Calculated properties

| formula | symmetry | theory | result |
|---|---|---|---|
| Rb4ScPu3Se8 | R-3m | r²SCAN+rVV10 | effective mass of electrons in the (001) plane 7.1 m0 |
| tetragonal CuGe2IrY | I-4m2 | r²SCAN | CIELAB lightness 71; colour parameter a* 0.00; b* coordinate in CIELAB colour space 0.00; C* (CIELAB color) 1 |